Calculated properties

According to r2SCAN, an O atom (bonded to 4 Zn; 3.49 Å from the defect) at an O vacancy holding one H (charge +1; as H on metal; the missing O was bonded to 1 In and 3 Zn; nearest metals Zn at 1.9 Å, Zn at 1.9 Å, In at 2.4 Å, Zn at 2.8 Å and In at 3.0 Å) in amorphous In-Zn oxide (In:Zn = 1:2) (remark: not checked against measurements; a learned potential made the glass; includes a lasting rearrangement of the glass; without the cell's charged background, about 0.2 eV higher per unit of positive charge; with the core hole its sign may differ) has an initial-state O 1s binding-energy shift (relative to its element's mean in the defect-free film) of -0.26 eV and an initial-state O 1s binding-energy shift (relative to the same atom without the defect) of -0.09 eV.